Computed values

## AlH2Cl adsorbed on Al-terminated Al3Ta(110)
detailed balance with unit sticking on r2SCAN+rVV10//rev-vdW-DF2 results
remark: the same calculation in rev-vdW-DF2 missed its lab check on binding energies
log10 of the desorption rate constant in s⁻¹ (200 °C): -7.5
log10 of the desorption rate constant in s⁻¹ (300 °C): -3.2
log10 of the desorption rate constant in s⁻¹ (400 °C): -0.3

## otherwise H-covered Ge(001)-2×1, reaction SiH3* + H* → SiH2* + H2(g) (elimination from an adsorbed fragment; the group's H leaves with the other site's H) at neighbouring atoms of two dimers in one row (Ge-SiH3 and Ge-H), 2.56 nm² cell
RPBE//r2SCAN+rVV10 results
remark: not checked against measurements; may be too high, as the path was followed without spin
activation barrier: 2.22 eV

## first transition state in the aqueous cleavage of the Zn-O bond of Zn(OH)(H2O)2-OZn(OH)(H2O)2 (a cluster model of an oxide of In, Ga, Zn or Sn, such as IGZO or ITO) by HF2⁻, 3 further explicit waters, etchant at 1 mol/L, a path on which the metal first binds the new group; at this point: Zn-F forms
ωB97M-V/SMD//B3LYP-D4 results
Zn-O Wiberg bond order (bond to the leaving group): 0.21
intrinsic atomic orbital charge on the central Zn: 1.55 e
intrinsic atomic orbital charge on the leaving O: -1.16 e
Zn-F Wiberg bond order (forming bond): 0.04

## reaction Mo(CH2CHCH2)Cp(CO)2* + O* → MoCp(CO)2* + CH2CH(CH2)O* on Mo(321)
harmonic transition-state theory on r2SCAN+rVV10//rev-vdW-DF2 results
remark: the same calculation in rev-vdW-DF2 missed its lab check on barriers; the barrier may be far too high, as the path may not begin at the reactant's lowest pose; only an estimate, as no saddle converged
log10 of the forward rate constant in s⁻¹ (200 °C, per site at unit coverages): -23.7
log10 of the forward rate constant in s⁻¹ (300 °C, per site at unit coverages): -17.2
log10 of the forward rate constant in s⁻¹ (400 °C, per site at unit coverages): -12.6
log10 of the backward rate constant in s⁻¹ (300 °C, per site at unit coverages): -12.6

## HBr adsorbed on a free monolayer of WS2, coverage 0.72 per nm², intact
rev-vdW-DF2//r2SCAN+rVV10 results
remark: not checked against measurements
adsorption energy (negative if bound): -0.17 eV

## non-polar orthorhombic (Pbcn) Hf0.5Zr0.5O2 with Ce on 6.25% of the cation sites, clamped to the polar phase's (111) plane at +3% biaxial strain, in its own lowest orientation, one quasi-random Hf15Zr15Ce2O64 cell
r2SCAN results
remark: not checked against measurements
shortest edge of the pseudocubic cell: 5.087 Å
middle edge of the pseudocubic cell: 5.256 Å
longest edge of the pseudocubic cell: 5.603 Å

## Ru(0001)-(2×2) with 0.25 ML of O in hcp sites, surface Ru atom (bonded to 9 Ru, and to O of the adsorbate; 1.2 Å below the adsorbate-free surface's top heavy atom; one of 2 alike) beside intact adsorbed Hf(OMe)4, adsorption density 0.99 nm⁻²
r2SCAN+rVV10 results
shortest bond length Ru-Ru: 2.60 Å
longest bond length Ru-Ru: 2.75 Å
bond length Ru-O (to the adsorbate): 2.16 Å

## an extra Al atom in amorphous Al3O3N, Fermi level at mid-gap
r2SCAN+rVV10 on r2SCAN geometries results
remark: not checked against measurements; a learned potential made the glass
most stable charge state: 3 e

## gas-phase reaction SiH2(NMe2)2 → SiH2(NMe2) + NMe2
a collision-limit estimate on ωB97M-V//PBE0-D3(BJ) results
remark: not checked against measurements
log10 of an upper bound on the high-pressure rate constant in s⁻¹ (200 °C): -23.0
log10 of an upper bound on the high-pressure rate constant in s⁻¹ (300 °C): -15.4
log10 of an upper bound on the high-pressure rate constant in s⁻¹ (400 °C): -10.1

## Pt substituting for one Rh atom at a depth of 1.8 Å in Rh(100)
r2SCAN+rVV10 on rescaled rev-vdW-DF2 geometries results
remark: the same calculation in rev-vdW-DF2 missed its lab check on pure metals
substitution energy (Pt taken from solid Pt, Rh returned to solid Rh): 0.00 eV
segregation energy (from the like site 3.7 Å deep, negative if this site is favored): 0.08 eV

## stepped H-covered Si(001)-(2×1) with SB steps of the rebonded type, reaction Ge2H6(g) + H* → GeH3* + GeH4(g) (exchange with a surface group; the molecule's Ge atom gives one of its own H atoms to the leaving group, and takes the surface's) at a surface Si atom that is rebonded to a step, 4.73 nm² surface cell
RPBE//r2SCAN+rVV10 results
remark: not checked against measurements; the saddle covers only part of the step
activation barrier (from the adsorbed state): 1.40 eV
transition-state energy (relative to the separated reactants): 1.66 eV
reverse barrier (from the adsorbed products): 1.49 eV
overall barrier (largest rise from any state to a later one, desorption included): 1.66 eV

## the Si vacancy on Si-terminated CuAl2-type Ta2Si(211), top atoms shifted to the lowest form found in the cut's own cell
r2SCAN results
remark: this method missed its lab check on pure metals' adatoms; this form of the face wouldn't be stable in equilibrium
migration barrier (along [-111]): 1.43 eV
activation energy of diffusion, formation plus migration (along [-111], stoichiometric crystal at 300 °C): 1.76 eV
migration barrier (across [-111]): 2.66 eV
activation energy of diffusion, formation plus migration (across [-111], stoichiometric crystal at 300 °C): 2.99 eV

## (32-51) twin boundary of HCP Hf
PBEsol + Landauer transport results
remark: the same calculation in r2SCAN missed its lab check
specific resistance: 1.93 fΩ m²
mean electron reflection probability: 50.5 %
Landauer conductance per area: 0.2612 ×10¹⁵ S/m²

## second transition state in the aqueous cleavage of the In-O bond of [In(OH)3-OSi(OH)3]⁻ (a cluster model of a silicate of In) by HF with H3O⁺, 3 further explicit waters, etchant at 1 mol/L, its parts already together, a path on which the metal first binds the new group; at this point: 2 H transfers
B3LYP-D4/C-PCM results
In-O distance (bond to the leaving group): 2.245 Å
magnitude of the imaginary frequency: 887 cm-1

## non-crystalline InGaZnO4, O atom (of a hydroxyl; neighbours Zn at 1.93 Å (which has 4 O), In at 2.13 Å (6 O), Zn at 2.17 Å (5 O); H at 0.979 Å; 0.98 Å from the defect) at interstitial H (charge +1; as a hydroxyl; nearest metals Zn at 2.2 Å, Zn at 2.4 Å, In at 2.5 Å, Ga at 2.7 Å and Ga at 2.8 Å), smeared by 1 eV, energy axis anchored to the peak position measured for ZnO
LAK with a full core hole on r2SCAN geometries results
remark: such values missed their lab check; a learned potential made the glass
onset of the O K-edge absorption (where the cross-section reaches 0.25 Mb): 533.93 eV
centroid of the O K-edge absorption (over 528 to 548 eV): 539.62 eV
peak energy of the O K-edge absorption (the only peak): 538.7 eV

## gas-phase reaction GaCl3(SMe2) → GaCl3 + Me2S
a collision-limit estimate on ωB97M-V//PBE0-D3(BJ) results
remark: not checked against measurements
log10 of an upper bound on the high-pressure rate constant in s⁻¹ (200 °C): 5.9
log10 of an upper bound on the high-pressure rate constant in s⁻¹ (300 °C): 8.0
log10 of an upper bound on the high-pressure rate constant in s⁻¹ (400 °C): 9.4